compound  space group  case  method  result
indium monobismuthide  #129  Ge substitutional on In (GeIn), 1 in every 16 substituted  r2SCAN meta-GGA  average DOS within approximately ±0.4 eV of the Fermi level 0.318 states/eV per atom
Ti8ZnSb2  C2/m  (001) surface, 12.7 Å film  HSE06 hybrid DFT  computed electronic band gap 0.00 eV
WCo<sub>5</sub>Pt<sub>6</sub> (010) surface  #65  film thickness 5.7 Å  r2SCAN+rVV10  work function φ 4.98 eV
Ca<sub>2</sub>IrPd<sub>3</sub>Ga<sub>4</sub>  #21  Sn substitutional on Ga (SnGa) (site 1 of 3), 1 in every 12 substituted  TM  average DOS within approximately ±0.4 eV of the Fermi level 0.437 states/eV per atom
HfPdZn<sub>2</sub> (110) surface  #216  film thickness 4.4 Å  PBEsol+DMFT  computed electronic band gap 0.00 eV
Pb<sub>6</sub>CdSnS<sub>8</sub>  #10  neutral Pb vacancy (VPb) (site 1 of 4), 32-atom supercell, elemental reference states  r2SCAN meta-GGA  formation energy 1.22 eV
Ba<sub>2</sub>Cu<sub>3</sub>VS<sub>6</sub>  #15  P substitutional on S (P<sub>S</sub>) (4-fold site), 1 in every 12 substituted  DFT (PBEsol)  substitutional energy 1.27 eV
Hg<sub>2</sub>Zn<sub>3</sub>Se<sub>2</sub>Te<sub>3</sub>  #8  -  r2SCAN meta-GGA  length of lattice vector a 7.524 Å; b-axis lattice constant 4.344 Å; c-axis lattice parameter 17.84 Å